DFT results

beta-Al2TiO5 in Cmcm, element: O, hole: whole
functional: r2SCAN, with a whole hole
first inflection of the O K edge with a whole hole: 530.9 eV
first peak of the O K edge with a whole hole: 531.4 eV
cross-section at the first peak of the O K edge with a whole hole: 0.326 Mb
tallest peak of the O K edge with a whole hole: 538.6 eV